crystal, symmetry, case, method, remark, result, experiment
La4SbP2Te, P2/m, same cell size and shape as La4SbP2Se, PET-OMAD-S (machine-learned potential), -, shear modulus (Hill average) 24.27 GPa; Young's modulus (Hill average) 65.89 GPa; Poisson's ratio (Hill average) 0.358; longitudinal speed of sound in a polycrystal 4.188 km/s; transverse speed of sound in a polycrystal 1.971 km/s; elastic Debye temperature 215.4 K, -
CaAg6Ge2, P4/mmm, -, MACE-MPA-0 (machine-learned potential), -, formation energy -0.2 eV per atom, -
In2Ga2Sb3As, Pm, -, PET-MAD-S 1.6 (machine-learned potential), -, shear modulus (Hill average) 25.15 GPa; Young's modulus (Hill average) 64.16 GPa; Poisson's ratio (Hill average) 0.275; Vickers hardness (empirical estimate) 3.798 GPa; longitudinal speed of sound in a polycrystal 3.825 km/s; transverse speed of sound in a polycrystal 2.130 km/s, -
C14H12Cl6Si2, P-1, (001)-plane biaxial strain: +1.5%, B3LYP, -, calculated band gap 5.6 eV, -
sulfur (S), I4/mmm, -, optPBE-vdW, -, lowest optical phonon at the zone centre (negative if imaginary) 185.0 cm⁻¹, -
chalcopyrite zinc germanium arsenide, -, -, hybrid DFT (HSE06), -, calculated smallest direct gap 1.054 eV, band gap 1.16 eV (chalcopyrite)
YScCO, R-3m, -, DFT (PBEsol), -, elastic constant C33 249.7 GPa; elastic constant C44 61.66 GPa; Poisson's ratio (Hill average) 0.284; longitudinal speed of sound in a polycrystal 7.309 km/s; transverse speed of sound in a polycrystal 4.015 km/s; elastic Debye temperature 538.7 K, -
NbCu3Al, Cmcm, +1.5% strain applied along the [001] axis, PET-OMAD-S (machine-learned potential), -, volume 13 Å³ per atom, -
Hf3IrAu2Al3, P-62m, -, PET-OMat-S (machine-learned potential), -, volume 18 Å³ per atom, -
Cu3BiTe4, C2/m, -, DFT (r2SCAN), -, density of states within about 0.2 eV of the Fermi level 0.387 states/eV per atom, -
Ba2ZnMoO6, Fm-3m, -, PET-OMAD-S (machine-learned potential), -, bulk modulus 133 GPa, -
Rb3CoH6, Fm-3m, (111)-plane biaxial strain: +2.4%, B1WC, -, onset of strong absorption (10 per μm) 5.595 eV; reflectance at 589 nm 7.939 %; refractive index at 589 nm 1.785; extinction coefficient at 589 nm 0.000; refractive index at 193 nm 2.156; extinction coefficient at 193 nm 1.427, -
Ba2CdSe2F2, P-4m2, -, DFT (r2SCAN), -, volume 25 Å³ per atom, -
YSc3In2N6, Amm2, -1.2% biaxial strain in the (001) plane, hybrid DFT (HSE06), -, calculated band gap 1.8 eV, -
Sn2Ge2SeTe3, I4/mmm, -, PET-OMAD-S (machine-learned potential), -, elastic constant C44 10.37 GPa; Poisson's ratio (Hill average) 0.295; longitudinal speed of sound in a polycrystal 3.583 km/s; transverse speed of sound in a polycrystal 1.930 km/s; elastic Debye temperature 213.0 K, -
NbOBrI2, C2/m, -, HSE06+D3, -, calculated smallest direct gap 1.512 eV, -
Mo2NiCo, P4/mmm, same cell size and shape as Mo2RhCo, r2SCAN+rVV10, -, density of states within about 0.2 eV of the Fermi level 0.801 states/eV per atom; spin polarisation near the Fermi level 16.40 %; largest spin moment on one atom 1.428 μB, -
UAu2Si2, P4/nmm, -, PBEsol+SOC, not the ground state, net magnetic moment 0.4 μB per atom, -
W6PtAl, Pm-3, -, r2SCAN+rVV10, doubtful, density of states within about 0.2 eV of the Fermi level 0.345 states/eV per atom, -
C6H6I2N2O, P-1, -, r2SCAN+D3(BJ), -, mean electron effective mass 2.66 electron masses, -
C10H10Br2N2Pd, C2/m, -, sX-LDA, -, calculated band gap 3.2 eV, -
Y4Au3Sb, I4/mmm, same cell size and shape as Ca4Au3Sb, DFT (r2SCAN), -, density of states within about 0.2 eV of the Fermi level 0.655 states/eV per atom, -
FeCo4Ga3, P4/mmm, -, PET-OMat-S (machine-learned potential), -, lowest optical phonon at the zone centre (negative if imaginary) 94.97 cm⁻¹, -
CaMgSb, I4/mmm, -, DFT (LDA), -, volume 25 Å³ per atom, -